aqueous cleavage of the Si-Si bond of SiH3-SiH3 (a cluster model of silicon) by water (helped by F⁻), 3 more waters included explicitly, 1 mol dm⁻³ etchant, proceeds directly with no adduct by PBE0-D3(BJ)/SMD//B3LYP-D4 (remark: this method missed its lab check; rough, as its top isn't a saddle) → Gibbs energy barrier at 25 °C (largest rise from the reactants or any minimum reached first) 109.9 kJ/mol, log10 of the Eyring rate per bond in s⁻¹ (25 °C, 1 mol/L of etchant) -6.5
the aqueous cleavage of the Ge-O bond of Ge(OH)3-OSiH3 (a cluster model of SiGe's oxide) by water, 3 further explicit waters, in pure water, associative path by DLPNO-CCSD(T)/CBS//B3LYP-D4 plus ωB97M-V/SMD solvation (remark: this method missed its lab check) → Gibbs energy barrier at 25 °C (largest rise from the reactants or any minimum reached first) 72.1 kJ/mol, log10 of the Eyring rate per bond in s⁻¹ (25 °C, in pure water) 0.2